With PET-OMat-S (machine-learned potential), we obtain for Zr2GeC MAX phase in P63/mmc a lowest Γ-point phonon frequency excluding acoustic modes (imaginary reported as negative) of 73.28 cm-1.
Calculations on hexagonal NiWSb$_{2}$ in P6$_{3}$/mmc, no. 194 with HSE06 yield a bulk modulus B of 148 GPa.
Calculations on cubic Ag$_{7}$Ge in Fm$\bar{3}$m, no. 225 (+1% (001) biaxial strain, out-of-plane dimension fixed) with HSE06 yield a density of electronic states g(E) within roughly 0.2 eV on either side of the Fermi level of 0.310 states/eV per atom.
With r²SCAN+D3(BJ), we obtain for trigonal NbZr$_{3}$Se$_{6}$Te$_{2}$ in P3m1, no. 156 (at the lattice parameters of NbMo$_{3}$Se$_{6}$Te$_{2}$) a density of electronic states g(E) within roughly 0.4 eV on either side of the Fermi level of 0.688 states/eV per atom.
Calculations on CoPd2 in Immm (spins up-down-up-down) with LDA (remark: doubtful) yield a ΔE with respect to the parallel-spin start of 111.3 meV per Co atom.
Calculations on tetragonal Sr$_{2}$CoO$_{2}$ClI in I4mm, no. 107 with PET-OMat-S (machine-learned potential) (remark: without LO-TO splitting) yield a highest-frequency Γ mode without LO–TO splitting of 448 cm-1.
With r2SCAN, we obtain for rhombohedral Cr$_{3}$Nb$_{4}$N$_{7}$ in R$\bar{3}$m, no. 166 (at p = 6 GPa) an atomic volume of 9.9 Å³/atom.
With PET-OMat-S (machine-learned potential), we obtain for monoclinic HfPt$_{3}$Si$_{4}$ in Pm, no. 6 an atomic volume of 16.5 Å³/atom.
With r2SCAN, we obtain for orthorhombic ZrRhGa in Pnma, no. 62 a formation energy of -0.88 eV per atom.
With PBEsol, we obtain for monoclinic BaSrMgGa$_{2}$Sb$_{4}$ in Cm, no. 8 an atomic volume of 28.0 Å³/atom.
Calculations on orthorhombic YInRu$_{2}$O$_{7}$ in Imma, no. 74 with HSEsol (remark: not the ground state) yield a largest on-site spin moment of 1.659 μB.
With LDA, we obtain for tetragonal AgCuPS$_{4}$ in I$\bar{4}$, no. 82 (under biaxial strain of +0.75% in the (001) plane) (remark: doubtful: the average over energy may be far from the value at the Fermi level itself, and can even change the other way) a density of electronic states g(E) within roughly 0.2 eV on either side of the Fermi level of 0.605 states/eV per atom.
With HSE06, we obtain for Ba3IrO6 in C2/m (-1.2% biaxial strain in the (010) plane) a magnetic moment per atom of 0.30 μB per atom.
With rMGGAC, we obtain for trigonal Re$_{2}$VS$_{4}$Se$_{2}$ in P3m1, no. 156 (remark: doubtful) a density of electronic states g(E) within roughly 0.2 eV on either side of the Fermi level of 0.512 states/eV per atom and a largest on-site spin moment of 1.064 μB.
With OFR2, we obtain for CdSiP2 in I-42d (+0.75% biaxial strain in the (001) plane) an electron effective mass of 0.36 mₑ.
Calculations on rhombohedral BiZnPTe in R$\bar{3}$m, no. 166 with HSE06+D3 yield an atomic volume of 25.7 Å³/atom.
With r²SCAN+rVV10, we obtain for alpha-nickel molybdate (under biaxial strain of +2.4% in the (001) plane) (remark: doubtful) an electron effective mass of 1.88 mₑ.
Calculations on tetragonal Ag$_{3}$AuIn$_{8}$ in I4$_{1}$22, no. 98 with HSE06 (remark: doubtful) yield a density of electronic states g(E) within roughly 0.4 eV on either side of the Fermi level of 0.313 states/eV per atom.
Calculations on monoclinic Li$_{3}$BiO$_{4}$ in P2/c, no. 13 with r2SCAN yield a formation energy of -1.72 eV per atom.
With rev-vdW-DF2, we obtain for monoclinic ScSeF in C2/m, no. 12 a lowest Γ-point phonon frequency excluding acoustic modes (imaginary reported as negative) of 86.01 cm-1.
Calculations on tetragonal CrCo$_{2}$Ge in P4/mmm, no. 123 (under biaxial strain of -1.6% in the (110) plane) with PBEsol yield an atomic volume of 11.3 Å³/atom.
With LDA, we obtain for rhombohedral CaTiCl$_{6}$ in R$\bar{3}$, no. 148 an atomic volume of 22.5 Å³/atom.
With PBEsol, we obtain for monoclinic PdNiGe$_{2}$ in P2$_{1}$/m, no. 11 (uniaxial strain ε = -3.6% along [001]) an atomic volume of 14.4 Å³/atom.
With r²SCAN+D3(BJ), we obtain for C2H12Tl2N2 in P21/c a hole effective mass m$_{h}$* harmonically averaged over directions of 1.687 mₑ.